trigonal C<sub>3</sub>HfSi<sub>2</sub> (space group P3m1), B incorporated on the Si sublattice (B<sub>Si</sub>) (site 3 of 4), 1/16 substitution by DFT (PBEsol) => substitution energy 3.13 eV
trigonal Cu<sub>2</sub>Ir (space group P-3m1), Ag incorporated on the Cu sublattice (Ag<sub>Cu</sub>), 1/18 substitution by OFR2 (remark: doubtful: it includes the strain energy of another functional's geometry) => substitution energy 0.47 eV